First-principles data

bare m-ZrO₂(-111) surface, surface Zr atom (bonded to 6 O; 1.4 Å below the surface's top heavy atom; one of 9 alike)
functional: r²SCAN on r²SCAN+rVV10 geometries
Q_Bader of Zr (ground state): 2.62 e
Zr Bader charge (core-hole state, incl. hole charge): 2.66 e
range of initial-state Zr 3d5/2 core-level shifts among like atoms (max − min): 0.35 eV